With r2SCAN, we obtain for a statistically disordered mixed crystal of ScₓIn₁₋ₓN (x = 0.877) in Fm3̄m a cell volume per atom of 11.5 Å3/atom. Calculations on a statistically disordered mixed crystal of (CoₓNi₁₋ₓ)₂B (x = 0.75) in I4/mcm with r2SCAN yield a cell volume per atom of 8.6 Å3/atom. With r2SCAN, we obtain for Zr₈CN₂ in C2/m a cell volume per atom of 18.0 Å3/atom. With r2SCAN, we obtain for Be₂PN₃ in Cmc2₁ a cell volume per atom of 7.8 Å3/atom.